First-principles data

Rb4AuI2Cl (P-1)
functional: PBEsol+D3
computed E$_{g}$^dir: 3.253 eV

SnHg3Se4 (I-42m), +1% uniaxial strain along [100]
functional: hybrid DFT (HSE06)
computed E$_{g}$^dir: 1.620 eV
ΔE vs. the undeformed cell: 0.173 meV per atom
uniaxial tensile stress (negative in compression): 0.175 GPa

C$_{3}$H$_{5}$N$_{9}$ (P-1, triclinic), biaxially strained by -1.5% in the (001) plane
functional: rVV10
computed E$_{g}$^dir: 3.186 eV

Ge$_{2}$HfZrO$_{6}$ (Pm, monoclinic)
functional: hybrid DFT (HSE06)
computed E$_{g}$^dir: 4.699 eV

Na2LuScTe4 (P2/m)
functional: DFT-PBEsol
computed E$_{g}$^dir: 0.707 eV

beta-tellurium trioxide, +2.25% shear deformation between [1-100] and [11-20]
functional: DFT (r2SCAN)
computed E$_{g}$^dir: 1.971 eV

C$_{6}$H$_{18}$B$_{3}$Cl$_{6}$N$_{3}$Pb$_{3}$ (R3c, rhombohedral)
functional: DFT (LDA)
computed E$_{g}$^dir: 2.968 eV

PtZrSe$_{3}$Te (Pm, monoclinic), -1.5% axial strain in the [001] direction
functional: hybrid DFT (HSE06)
remark: doubtful
computed E$_{g}$^dir: 0.411 eV

Hf$_{2}$Zr$_{2}$Se$_{7}$Te (Cm, monoclinic)
functional: HSE06+D3(BJ)
computed E$_{g}$^dir: 0.215 eV

RbIn$_{3}$I$_{4}$ (Cmmm, orthorhombic)
functional: hybrid DFT (HSE06)
computed E$_{g}$^dir: 2.239 eV
Voigt–Reuss–Hill shear modulus: 5.43 GPa
Hill-averaged Young's modulus: 14.27 GPa
ν (Hill average): 0.313
polycrystalline longitudinal elastic wave velocity v$_{l}$: 2.164 km/s
transverse elastic wave velocity in the polycrystal: 1.128 km/s

ordered Ta$_{0.5}$Nb$_{0.5}$N (Imm2, orthorhombic)
functional: DFT-PBEsol
computed E$_{g}$^dir: 0.635 eV

PbIn$_{2}$Te$_{4}$ (I422, tetragonal)
functional: DFT-PBEsol
computed E$_{g}$^dir: 0.647 eV